- RbAu in Pm$\bar{3}$m: DFT-PBEsol ΔH$_f$ -0.10 eV/atom
- BiMg2AlS5 in P3m1: DD-RSH-CAM with spin-orbit coupling calculated energy gap 2.23 eV